| Compound | System | Theory | Result |
|---|---|---|---|
| layered hexagonal (held flat) GaN with Li on 8.33% of the cation sites and P on 8.33% of the cation sites | stress-free, one quasi-random Ga40Li4P4N48 cell | r2SCAN+rVV10 | volume per cation site 21.54 Å³; c/a ratio 1.401 |
| wurtzite AlN with Y on 8.33% of the cation sites | (0001) film at +2% biaxial strain, one quasi-random Al44Y4N48 cell, lowest unconstrained path found for polarization reversal in 48 formula units | r2SCAN+rVV10 | volume per cation site (at the transition state) 22.59 Å³; c/a ratio (at the transition state) 1.549; computed band gap (at the transition state) 3.8 eV |
| polar orthorhombic HfO₂ (space group Pca2_1) with 6.25% of the cations replaced by La and 6.25% by Nb | +2% biaxial strain relative to the polar phase's (001) plane, lowest-energy orientation for this phase, one Hf₂₈La₂Nb₂O₆₄ SQS cell | r2SCAN+rVV10 | volume per cation site 34.58 Å³; mean in-plane stress (positive if tensile) 5.9 GPa |
| orthorhombic antipolar Hf₀.₅Zr₀.₅O₂ (space group No. 61, Pbca) containing barium on 3.12% of its cation sites and charge-balancing oxygen vacancies on 1.56% of its O sites | -1% biaxial strain relative to the polar phase's (001) plane, lowest-energy orientation for this phase, one Zr₁₆Hf₁₅BaO₆₃ SQS cell | r2SCAN+rVV10 | volume per cation site 33.36 Å³; mean in-plane stress (positive if tensile) -3.0 GPa |
| B3-type Zn₀.₆₇Mg₀.₃₃O:Ce with cation-site occupancies of 2.08% Ce and 2.08% compensating vacancies | zero pressure, one Zn₃₀Mg₁₆CeO₄₈ SQS | r2SCAN+rVV10 | volume per cation site 23.46 Å³ |